## interstitial H in amorphous In-Ga oxide (In:Ga = 1:2), 180-atom sample no. 5
HISS + transition-state theory with r2SCAN prefactors results
remark: a learned potential made the glass; the activation energy is too high, to judge by measurements
log₁₀(D / cm² s⁻¹) at 100 °C for EF = E_CBM, including trapping at q = -1: -19.6
log₁₀(D / cm² s⁻¹) at 200 °C for EF = E_CBM, including trapping at q = -1: -15.7
log₁₀(D / cm² s⁻¹) at 300 °C for EF = E_CBM, including trapping at q = -1: -13.2
log₁₀(D / cm² s⁻¹) at 400 °C for EF = E_CBM, including trapping at q = -1: -11.3

## amorphous In-Ga oxide (In:Ga = 2:1), In atom (bonded to 5 O at 2.07 to 2.43 Å), defect-free, quenched sample 1
r2SCAN meta-GGA results
remark: such values missed their lab check, which had only other elements; a learned potential made the glass
¹¹⁵In nuclear quadrupole coupling constant (C_Q): -209 MHz
electric-field-gradient (EFG) asymmetry η: 0.69

## c-In2O3, Ni_In, charge -1, spin 1, on the In site with 6 O at a mean 2.18 Å, about S6 symmetry, nucleus: In with 6 O at 2.17 to 2.19 Å, 5.08 Å from the atom with the most spin, mean of 6 alike
DD-PBE0 on HSE06 geometries results
remark: the isotropic part lacks core polarization
¹¹⁵In isotropic hyperfine constant: -0.56 MHz
anisotropic ¹¹⁵In hyperfine interaction constant b (A∥ = a + 2b): 0.11 MHz

## O vacancy in amorphous In–Ga–Zn–O with a cation ratio In:Ga:Zn of 3:1:2, 168-atom model no. 4, EF = E_CBM, chemical potential from ½O2
HSE06 hybrid DFT results
remark: a learned potential made the glass; not checked against measurements; corrected for the glass's own relaxation
E_f at the most stable site (q = +2): 1.25 eV
E_f at the most stable site (q = 0): 1.81 eV

## aqueous cleavage of the Si-Si bond of Si(SiH3)(PH2)(OH)-SiH3 (a cluster model of silicon with phosphorus) by water, pure water, 3 explicit water molecules added, via the associative pathway
r2SCAN-D4/SMD//B3LYP-D4 results
remark: this method missed its lab check
ΔG of the reactant complex vs. separated reactants (25 °C): 11.1 kJ mol⁻¹
free energy ΔG of the reaction intermediate referenced to infinitely separated reactants (adduct, 25 °C): 83.8 kJ mol⁻¹
ΔG‡ of TS2 for Si–Si scission with 2 H transfers at 25 °C, measured from the separated reactants: 104.0 kJ mol⁻¹
free energy of the product complex with respect to the isolated reactants at 25 °C: -72.0 kJ mol⁻¹

## α-cristobalite SiO2(101) with 4.9 single silanols per nm², band of the antisymmetric C-H stretch of CH3 bonded to N (the highest in wavenumber of 3 such; one mode per cell) at the reacting site after the step O-H* + Mo(NtBu)2(NMe2)2 → O-Mo(NtBu)2(NMe2)* + HNMe2, 1.6 nm² cell
DFT (PBEsol) results
remark: the product may have lower forms
avg. bond length (stretching bonds): 1.100 Å

## SnO⁺ + Cl + 2e⁻ channel in electron ionization of gaseous SnOCl
ωB97M-V//ωB97X-D3(BJ) results
remark: not checked against measurements
minimum energy thermochemically required for the reaction at 0 K: 11.45 eV

## amorphous Si3N4 with 4.3 NH2 and 4.3 NH per nm², full inhibitor layer of methanethiol (bound by MeSH + NH2* → CH3S* + NH3), 1.16 nm² cell, 3.4 molecules per nm²
r2SCAN+rVV10 results
remark: this method missed its lab check on layers' densities and losses; one patch of a glass that a learned potential made; the slab has a lower form; this layer may not form
mean ΔEr per molecule: -0.10 eV
re-adsorption reaction energy of the least strongly bound molecule: 0.02 eV